Simulation summary

Si, gold-lithium pair (Au(Si)–Li(i)), net charge -1, Cs with pseudo-C3v symmetry by r²SCAN -> bond length Li-Au (at the defect, 64-site cell, one k-point) 2.433 Å, net spin moment 1 μB